DFT results

- 4H-SiC:Cd (P63mc, [Cd] = 3.0×10²¹ cm⁻³, 6.25% of C sites), neutral dopant in a periodic supercell, hexagonal site with 4 Si neighbors, undoped r2SCAN lattice parameters, 3m site symmetry, without SOC: r²SCAN (remark: not checked against measurements; the structure may be peculiar to so small a cell; another form is close in energy, and other methods may prefer it) theoretical lowest in-gap impurity band centre, E − E_VBM 0.76 eV, theoretical EIB,bottom − EV for the lowest impurity band in the gap 0.32 eV, theoretical top of the lowest impurity band in the gap above the valence band edge 1.04 eV, occupation of the lowest impurity band in the band gap 100 %, localisation on the Cd atom of the lowest in-gap impurity band 20 %, weight on atoms neighboring Cd of the lowest impurity band in the band gap 30 %